Simulation summary

Reacted iPrOH (split into C3H7O (on Si) and H (on O)) on dried a-SiO₂ slab with a free OH coverage of 1.4 nm⁻² and strained Si exposed at the surface (surface concentration Γ = 0.69 nm⁻²) was studied in r²SCAN on r²SCAN+rVV10 geometries (remark: one small patch, and a learned potential made the glass; the surface is metastable, as it has a lower form; other products may be lower), where its shift of the vacuum level by the adsorbate (relative to the adsorbate-free surface) equals -0.58 eV.